Simulation summary

With PET-OMat-S (machine-learned potential), we obtain for a Pt atom occupying a Cu lattice site (Pt_{Cu}) in cubic Laves phase Cu2Mg (1 in 16) an energy of substitution of -1.18 eV.
Calculations on a S atom occupying a N lattice site (S_{N}) (site 6 of 8) in ordered Si0.5Ge2.5N4 in Cc, No. 9 (1 in 16) with r2SCAN (remark: doubtful: the cell isn't fully relaxed) yield an energy of substitution of 2.79 eV.
With LDA, we obtain for a P atom occupying a C lattice site (P_{C}) in Si2CGe in P-4m2, No. 115 (1 in 8) (remark: doubtful: it includes the strain energy of another functional's geometry) an energy of substitution of -1.26 eV.
Calculations on a Sc atom occupying an Al lattice site (Sc_{Al}) in BAlP2 in P3m1, No. 156 (1 in 9) with MACE-MPA-0+D3(BJ) (machine-learned potential) yield an energy of substitution of -0.13 eV.
Calculations on an As atom occupying a Ge lattice site (As_{Ge}) in ordered Si0.875Ge0.125 in Cm, No. 8 (1 in 4) with SevenNet-0 (machine-learned potential) yield an energy of substitution of -0.21 eV.
With MS2, we obtain for an Ag atom occupying a Mg lattice site (Ag_{Mg}) (site 1 of 2) in SnCdMg2O4 in Pm, No. 6 (1 in 8) (remark: doubtful: it includes the strain energy of another functional's geometry) an energy of substitution of 4.66 eV.
With MACE-MPA-0 (machine-learned potential), we obtain for a Pb atom occupying a Sb lattice site (Pb_{Sb}) in Li3SbS3 (lithium thioantimonate(III)) in R-3, No. 148 (1 in 4) an energy of substitution of -0.16 eV.
With PBE, we obtain for a Ga atom occupying a Sn lattice site (Ga_{Sn}) in SnPbSSe in R3m, No. 160 (1 in 7) (remark: doubtful) an energy of substitution of 0.31 eV.
Calculations on an Al atom occupying a Ni lattice site (Al_{Ni}) in NiFeB2 in Amm2, No. 38 (1 in 6) with PBEsol (remark: doubtful: it includes the strain energy of another functional's geometry) yield an energy of substitution of 1.09 eV.
With PBEsol, we obtain for an I atom occupying a S lattice site (I_{S}) in ordered MgS0.25Se0.25Te0.5 in Amm2, No. 38 (1 in 4) an energy of substitution of 1.88 eV.
Calculations on a N atom occupying a C lattice site (N_{C}) (site 2 of 3) in Ti8C5 in R-3m, No. 166 (1 in 20) with PBEsol yield an energy of substitution of -2.32 eV.
Calculations on a Lu atom occupying an Y lattice site (Lu_{Y}) in YLa3 in P6_3/mmc, No. 194 (1 in 6) with PW91 (remark: doubtful: it includes the strain energy of another functional's geometry) yield an energy of substitution of 0.03 eV.
With PBE, we obtain for a Sb atom occupying a Mg lattice site (Sb_{Mg}) in MgGaInO4 in R3m, No. 160 (1 in 4) (remark: doubtful) an energy of substitution of 5.50 eV.
Calculations on an Al atom occupying a Zn lattice site (Al_{Zn}) (site 4 of 4) in Zn4BeSeTe4 in Cm, No. 8 (1 in 12) with PBEsol yield an energy of substitution of 1.31 eV.
Calculations on Mn substituting for Cr in CrAlO2Cl2 in Pmm2 (1 in 4) with rev-vdW-DF2 yield an energy of substitution of 0.77 eV.
With PET-MAD-S 1.6 (machine-learned potential), we obtain for an Al atom occupying a C lattice site (Al_{C}) in CSi7 in R3m, No. 160 (1 in 4) an energy of substitution of -0.99 eV.
With PBE+D4, we obtain for B substituting for Zn (next to 4 S) in CdZnSSe in R3m (1 in 8) (remark: doubtful: it includes the strain energy of another functional's geometry) an energy of substitution of 3.23 eV.
Calculations on a C atom occupying a N lattice site (C_{N}) (next to 1 Al and 4 Sc) in Al2ScN3 in P-3m1, No. 164 (1 in 18) with PW91 (remark: doubtful: it includes the strain energy of another functional's geometry) yield an energy of substitution of 4.56 eV.
With SCAN, we obtain for Ag substituting for Cd in H2CdO2 in P-3m1 (under +1% of biaxial strain in the (0001) plane (on the ordered crystal's own axes), 1 in 6) (remark: doubtful: it includes the strain energy of another functional's geometry) an energy of substitution of 2.97 eV.
With PET-OMat-S (machine-learned potential), we obtain for a Sn atom occupying a Sb lattice site (Sn_{Sb}) (4-fold site) in AlAuNi2Sb2 in R3m, No. 160 (1 in 8) an energy of substitution of -0.07 eV.
With SevenNet-0 (machine-learned potential), we obtain for a Ta atom occupying a W lattice site (Ta_{W}) in WNbC in P3m1, No. 156 (1 in 9) an energy of substitution of -0.79 eV.
Calculations on Mn substituting for W (site 2 of 2) in NbW2Mo2C5 in P3m1 (1 in 8) with r2SCAN yield an energy of substitution of 1.38 eV.
Calculations on Bi substituting for Ni in NiS in R-3m (1 in 14) with PW91 (remark: doubtful: it includes the strain energy of another functional's geometry) yield an energy of substitution of 0.85 eV.
With PBEsol, we obtain for Pt substituting for Cu in LaCu2In in Fm-3m (1 in 16) an energy of substitution of -0.87 eV.